First-principles data

Rh8CuNi in P4/mmm, at 8 GPa | GGA-PBEsol | reflectance at 589 nm 80.93 % | n(589 nm) 2.093 | imaginary part of the refractive index at 589 nm 5.859 | n(193 nm) 0.811 | imaginary part of the refractive index at 193 nm 2.075
orthorhombic triiron boride in Pnma, no. 62, under uniaxial strain of +0.5% in the [001] direction | GGA-PBEsol | cell volume per atom 9.3 Å3/atom
triclinic C8H12N4 in P-1, no. 2, [001] axis strained by +2.4%, remaining dimensions unchanged | SCAN0 | calculated VBM–CBM gap 5.88 eV
monoclinic W2NbS5Te in Cm, no. 8, (010) plane strained biaxially by -0.5% | r²SCAN+D3(BJ) | DOS within ~0.2 eV of E_F 0.331 states/eV per atom | strain energy 0.493 meV per atom | mean in-plane normal stress in the tension-positive convention -0.652 GPa
trigonal KHgTlCl6 (potassium mercury thallium chloride) in P312, no. 149 | HSE06 hybrid DFT | E_f -1.02 eV atom⁻¹
tetragonal Co2VSi2 (cobalt vanadium silicide) in I4/mmm, no. 139, fixed Co2ZrSi2 cell | PBEsol+DMFT | maximum long-time d-shell magnetic moment in the paramagnetic phase 1.781 μB | maximum equal-time d-shell moment 2.536 μB | mass enhancement m*/m 2.733
rhombohedral MgCd2Sn2S5 (magnesium cadmium tin sulfide) in R-3m, no. 166, fixed MgCd2Sn2Se5 cell | GGA-PBEsol | compression modulus 41 GPa
hexagonal Cr2InC (chromium indium carbide) in P6_3/mmc, no. 194 | GGA-PBEsol | magnetic moment per atom 0.33 Bohr magnetons per atom
orthorhombic YScGaN3 (yttrium scandium gallium nitride) in Imm2, no. 44, under an applied pressure of 7.5 GPa | DFT-LDA | reciprocal of the direction-averaged inverse hole effective mass 0.466 m₀
orthorhombic CaIrPd intermetallic in Imma, no. 74, fixed CaIrNi cell | r²SCAN+rVV10 | DOS within ~0.2 eV of E_F 0.515 states/eV per atom
NiRh3Co4 in P4mm, -2.25% uniaxial strain along [110] | GGA-PBEsol | cell volume per atom 11.6 Å3/atom
RaMgAsH in P3m1 | GGA-PBEsol (remark: doubtful) | electron band mass 0.27 m₀
triclinic Cd2NiC10N4O8H14Cl4 in P-1, no. 2 | GGA-PBEsol (remark: doubtful) | electron band mass 5.24 m₀
tetragonal CrPt2In intermetallic in P4/mmm, no. 123 | MN15-L | magnetic moment per atom 0.00 Bohr magnetons per atom
trigonal Hf6ScGaN (hafnium scandium gallium nitride) in P3m1, no. 156 | vdW-DF-C09 | DOS within ~0.2 eV of E_F 0.969 states/eV per atom
orthorhombic TlCs2PO4 in Imm2, no. 44 | MACE-MPA-0 (machine-learned potential) | E_f -2.04 eV atom⁻¹
orthorhombic NiAu4Cu3 intermetallic in Pmmm, no. 47 | HISS (remark: doubtful: it relaxed to a cell whose proportions differ from the given one's by over 8%) | calculated VBM–CBM gap 0.00 eV
hexagonal Co4InNi intermetallic in P-6m2, no. 187 | HSEsol | magnetic moment per atom 1.52 Bohr magnetons per atom
Ca2Pt2Hg in Immm | HSE06 hybrid DFT | calculated VBM–CBM gap 0.00 eV
ilmenite-type manganese metagermanate in R-3, no. 148, (0001) plane strained biaxially by -1.5%, remaining dimensions unchanged | r²SCAN+rVV10 | magnetic moment per atom 0.00 Bohr magnetons per atom
orthorhombic carbon disulfide in Cmce, no. 64, under an applied pressure of 2 GPa | DD-r²SCANH | threshold energy for strong absorption (10 per micrometer) 4.702 eV | reflectance at 589 nm 14.74 % | n(589 nm) 2.246 | imaginary part of the refractive index at 589 nm 0.000 | n(193 nm) 1.216 | imaginary part of the refractive index at 193 nm 2.252
orthorhombic CCl2F3I in Cmce, no. 64, under uniaxial strain of -2.4% in the [001] direction | r²SCAN+D3(BJ) | d_max from F to its first coordination shell 1.317 angstrom | mean transverse strain ε_trans 0.868 %
hexagonal TiZnGa intermetallic in P6_3/mmc, no. 194 | HSE06 hybrid DFT | DOS within ~0.2 eV of E_F 0.348 states/eV per atom
orthorhombic manganese tetraboride in Pnnm, no. 58, under uniaxial strain of +2.25% in the [100] direction | AM05 | magnetic moment per atom 0.10 Bohr magnetons per atom